Calculated properties

DFT-PBE predicts that CsKTe$_{3}$ [Cmc2$_{1}$] has a lowest ω$_{opt}$(Γ) (< 0 if imaginary) of 27.93 cm^-1.

PBE+D3(BJ) gives WSnS$_{4}$ [P$\bar{6}$m2] an atomic volume of 19.5 A^3/atom.

DFT-r2SCAN gives ordered Mg$_{0.25}$Cd$_{0.75}$O [Amm2] an a-axis lattice constant of 3.513 angstrom, a cell parameter along the b axis of 8.686 angstrom, a cell parameter along the c axis of 8.318 angstrom, a calculated density of 5.568 g cm⁻³, an average nearest-neighbor distance of 2.076 angstrom and a smallest interatomic separation of 1.986 angstrom.

DFT-PBEsol gives a neutral vacancy on the W sublattice in NbWSSe$_{3}$ [P3m1] (supercell of 24 atoms) a density of states within about 0.4 eV of the Fermi energy of 0.673 states/eV per atom.

PBE+D3(BJ) predicts that a sheet of SnSSe [C2/m] (1 layer) has a calculated E$_{g}$ (direct) of 1.098 eV.

PBE+D3(BJ) predicts that Pb$_{3}$SnGe$_{2}$P$_{6}$ [P31m] has an atomic volume of 27.8 A^3/atom.

DFT-r2SCAN predicts that a (100)-cut slab of ordered Zr$_{0.5}$Ti$_{0.5}$Si (~8 Å thick, indexed on the ordered crystal's axes, outermost Ti replaced by V) has a density of states within about 0.2 eV of the Fermi energy of 0.490 states/eV per atom, a spin polarization ratio near the Fermi energy of 5.16 % and a maximum local spin moment of 1.891 Bohr magnetons.

optB88-vdW predicts that a sheet of SnSb2S2Te2 [R3m] (2 layers) (remark: doubtful) has an electron affinity χ of 3.44 eV.

DFT-PBE predicts that LaY3Al4O12 [Im-3m] has an effective mass of electrons of 0.50 m_e.

LDA (VWN) predicts that a (111)-cut slab of Ni$_{3}$Fe (≈10 Å thick, Ni → Pt substitution at the outermost Ni sites) has a calculated bandgap energy of 0.00 eV.

DFT-r2SCAN predicts that Ni at the Cr position in W$_{2}$MoCrN$_{4}$ [P$\bar{3}$m1] (substituted fraction x = 1/4) has an a-axis lattice constant of 2.856 angstrom, a cell parameter along the c axis of 11.12 angstrom and an average distance from the dopant site to its 6 nearest neighbors of 2.161 angstrom.

PET-OMAD-S (machine-learned potential) gives the (110) surface of tantalum tetratelluride [P4/mcc] (9.2 Å thin film) a surface energy γ of 0.19 J/m^2.